{"formula": "amorphous In2O3", "case": "In atom (bonded to 5 O; 3.24 Å from the defect) at interstitial H (charge +1; as a hydroxyl; nearest metals In at 2.4 Å, In at 2.6 Å, In at 2.7 Å, In at 2.9 Å and In at 3.0 Å)", "xc": "HSE06 on r²SCAN geometries", "remark": "such values missed their lab check, which had only other elements; a learned potential made the glass", "indium-115 quadrupolar coupling C_Q [MHz]": 209}
{"formula": "Be/Si co-doped rocksalt AlN with 25% Be and 25% Si on the cation sites", "case": "0 GPa, Al₂₄Be₁₂Si₁₂N₄₈ quasirandom supercell, single configuration", "xc": "r2SCAN meta-GGA", "remark": "not checked against measurements", "cell length a [Å]": 3.971}
{"formula": "1L GaInS₃ (α-In₂Se₃ prototype, bottom→top S-Ga-S-In-S)", "case": "polar phase with the 4-coordinated metal on the bottom, coherent switching at fixed cell from the state with the 4-fold metal below and 6-fold above, s: path length over all atoms", "xc": "r²SCAN+rVV10", "remark": "not checked against measurements", "electrostatic potential jump across the slab at s = 0.32 Å, top minus bottom vacuum [V]": -1.73, "electrostatic potential jump across the slab at s = 0.65 Å, top minus bottom vacuum [V]": -1.65, "electrostatic potential jump across the slab at s = 0.98 Å, top minus bottom vacuum [V]": -1.53, "electrostatic potential jump across the slab at s = 1.31 Å, top minus bottom vacuum [V]": -1.36, "electrostatic potential jump across the slab at s = 1.64 Å, top minus bottom vacuum [V]": -1.12, "electrostatic potential jump across the slab at s = 1.95 Å, top minus bottom vacuum [V]": -0.84}
{"formula": "(110) CuCl surface", "case": "reaction Cu* + Cl* + Htfac(g) → Cu(tfac)* + HCl(g) (tfac = trifluoroacetylacetonate) at a top Cu atom (originally bonded to 3 Cl), lateral cell area of 1.60 nm²", "xc": "HSE06-D3(BJ)//r²SCAN+rVV10", "remark": "not checked against measurements; the whole slab distorted, so it may not be the real surface", "energy change on ligand uptake [eV]": 0.91}